DFT results

(110) ZnF2 surface, ligand transfer F* + Hacac → acac* + HF, which hands acac to a top Zn atom (originally bonded to 5 F), 1.65 nm² cell
functional: transition-state theory on ωB97M-V//r2SCAN+rVV10
remark: r2SCAN+rVV10 missed its lab check on barriers; a lower path may exist; the products lie above the transition state
log10 k_ads→TS (s⁻¹) at 150 °C, adsorbed state as reactant: 1.9
log10 k_ads→TS (s⁻¹) at 250 °C, adsorbed state as reactant: 4.0
log10 k_ads→TS (s⁻¹) at 350 °C, adsorbed state as reactant: 5.5